{"compound": "KIn2F7", "space_group": "Immm", "method": "r2SCAN meta-GGA", "electron DOS mass mde [m₀]": 0.50, "conduction band effective density of states Nc at room temperature [cm⁻³]": 8.9e+18, "ΔE to next CB [eV]": 2.92, "effective mass of holes [m₀]": 7.4, "valence-band density-of-states effective mass [m₀]": 18, "hole effective density of states (Nv) at room temperature [cm⁻³]": 1.8e+21}